the gas-phase dissociative ionization e⁻ + C2F5CH=CH2 → CH2CHCF2⁺ + CF3 + 2 e⁻, parent molecule: 3,3,4,4,4-pentafluoro-1-butene
functional: CCSD(T)//ωB97X-D3(BJ)
thermochemical reaction threshold ΔE(0 K): 11.40 eV

the gas-phase dissociative electron attachment e⁻ + BCl2(OPh) → BCl(OPh)⁻ + Cl
functional: CCSD(T)//ωB97X-D3(BJ)
remark: not checked against measurements
thermochemical reaction threshold ΔE(0 K): 3.88 eV

gas-phase dissociative electron attachment e⁻ + Ni(OH)(dmap) → Ni(OH)⁻ + dmap, dmap: 1-dimethylamino-2-propoxo
functional: ωB97M-V//ωB97X-D3(BJ)
remark: not checked against measurements; a ground state's spin is unsure
thermochemical reaction threshold ΔE(0 K): 3.46 eV

dissociative ionization of gaseous WOF<sub>4</sub>(AsH<sub>3</sub>) to WOF<sub>4</sub>⁺ + AsH<sub>3</sub> + 2e⁻ by electron impact
functional: CCSD(T)//ωB97X-D3(BJ)
remark: not checked against measurements; some of this molecule's thresholds have a large triples correction
thermochemical reaction threshold ΔE(0 K): 13.45 eV

the gas-phase dissociative ionization e⁻ + Hf(OMe)4(OMe2) → Hf(OMe)3(OMe2)⁺ + OCH3 + 2 e⁻
functional: ωB97M-V//ωB97X-D3(BJ)
remark: not checked against measurements
thermochemical reaction threshold ΔE(0 K): 9.17 eV

the gas-phase dissociative electron attachment e⁻ + Pt(OH)(hfac) → Pt(OH)⁻ + hfac, hfac: hexafluoroacetylacetonato
functional: ωB97M-V//ωB97X-D3(BJ)
remark: not checked against measurements
thermochemical reaction threshold ΔE(0 K): 1.83 eV

the gas-phase dissociative ionization e⁻ + YCl2(NEt2) → YCl(NEt2)⁺ (rearranged) + Cl + 2 e⁻
functional: B2GP-PLYP-D3(BJ)//ωB97X-D3(BJ)
remark: not checked against measurements
thermochemical reaction threshold ΔE(0 K): 10.88 eV

the gas-phase ion-pair formation e⁻ + Mo(vtms)(CO)5 → Mo(CO)5⁻ + SiMe3(vinyl)⁺ + e⁻, vtms: vinyltrimethylsilane
functional: ωB97M-V//ωB97X-D3(BJ)
remark: not checked against measurements
thermochemical reaction threshold ΔE(0 K): 8.58 eV

gas-phase dissociative electron attachment e⁻ + ZrF3(NMe2) → ZrF2(NMe2)⁻ + F
functional: CCSD(T)//ωB97X-D3(BJ)
remark: not checked against measurements
thermochemical reaction threshold ΔE(0 K): 5.97 eV

gas-phase ion-pair formation e⁻ + MoO2(NMe2) → MoO2⁻ + NMe2⁺ (rearranged) + e⁻
functional: ωB97M-V//ωB97X-D3(BJ)
remark: not checked against measurements
thermochemical reaction threshold ΔE(0 K): 7.49 eV

gas-phase dissociative electron attachment e⁻ + TiCl3(dmae) → TiCl3⁻ + dmae, dmae: 2-dimethylaminoethoxo
functional: ωB97M-V//ωB97X-D3(BJ)
remark: not checked against measurements
thermochemical reaction threshold ΔE(0 K): 2.06 eV

the gas-phase dissociative ionization e⁻ + BMe2(Me-amd) → BMe(Me-amd) + CH3⁺ + 2 e⁻, Me-amd: N,N'-dimethylacetamidinato
functional: PBE0-D3(BJ)//ωB97X-D3(BJ)
remark: not checked against measurements
thermochemical reaction threshold ΔE(0 K): 13.31 eV

gas-phase dissociative electron attachment e⁻ + CrO2(OiPr)2 → CrO(OiPr)2 + O⁻
functional: r2SCAN-D4//ωB97X-D3(BJ)
remark: not checked against measurements; the double hybrid and the other functionals disagree
thermochemical reaction threshold ΔE(0 K): 3.84 eV

gas-phase dissociative electron attachment e⁻ + MoCl3(OEt) → MoCl2(OEt) + Cl⁻
functional: CCSD(T)//ωB97X-D3(BJ)
remark: not checked against measurements
thermochemical reaction threshold ΔE(0 K): -0.18 eV

gas-phase dissociative electron attachment e⁻ + CoFCl(tmeda) → CoF(tmeda) + Cl⁻, tmeda: tetramethylethylenediamine
functional: ωB97M-V//ωB97X-D3(BJ)
remark: not checked against measurements
thermochemical reaction threshold ΔE(0 K): 0.97 eV

gas-phase dissociative electron attachment e⁻ + LaEt2(NH2) → LaEt2 + NH2⁻
functional: PBE0-D3(BJ)//ωB97X-D3(BJ)
remark: not checked against measurements
thermochemical reaction threshold ΔE(0 K): 3.40 eV

gas-phase dissociative ionization e⁻ + V(SMe)4 → V(SMe)3 + SMe⁺ (rearranged) + 2 e⁻
functional: PBE0-D3(BJ)//ωB97X-D3(BJ)
remark: not checked against measurements
thermochemical reaction threshold ΔE(0 K): 10.60 eV

gas-phase dissociative ionization e⁻ + AlMe2(NC4H8) → AlMe2 + NC4H8⁺ (rearranged) + 2 e⁻, ligand: pyrrolidino
functional: B2GP-PLYP-D3(BJ)//ωB97X-D3(BJ)
remark: not checked against measurements
thermochemical reaction threshold ΔE(0 K): 9.23 eV

gas-phase dissociative ionization e⁻ + NiCl2(NCMe) → NiCl(NCMe) + Cl⁺ + 2 e⁻, NCMe: acetonitrile
functional: CCSD(T)//ωB97X-D3(BJ)
remark: not checked against measurements
thermochemical reaction threshold ΔE(0 K): 15.78 eV

the gas-phase dissociative ionization e⁻ + NiCl2(OMe2) → NiCl2⁺ + Me2O + 2 e⁻
functional: CCSD(T)//ωB97X-D3(BJ)
remark: not checked against measurements; a ground state's spin is unsure
thermochemical reaction threshold ΔE(0 K): 12.57 eV

gas-phase dissociative electron attachment e⁻ + BMe2(acac) → BMe2 + acac⁻, acac: acetylacetonato
functional: ωB97M-V//ωB97X-D3(BJ)
remark: not checked against measurements
thermochemical reaction threshold ΔE(0 K): 2.95 eV

gas-phase dissociative ionization e⁻ + HfF(NMe2) → HfF + NMe2⁺ (rearranged) + 2 e⁻
functional: B2GP-PLYP-D3(BJ)//ωB97X-D3(BJ)
remark: not checked against measurements
thermochemical reaction threshold ΔE(0 K): 9.76 eV

gas-phase dissociative ionization e⁻ + BMe2(OPh) → BMe(OPh)⁺ + CH3 + 2 e⁻
functional: ωB97M-V//ωB97X-D3(BJ)
remark: not checked against measurements
thermochemical reaction threshold ΔE(0 K): 10.09 eV

gas-phase dissociative ionization e⁻ + AsMe2(NEtMe) → AsMe2⁺ + NEtMe + 2 e⁻
functional: PBE0-D3(BJ)//ωB97X-D3(BJ)
remark: not checked against measurements
thermochemical reaction threshold ΔE(0 K): 10.13 eV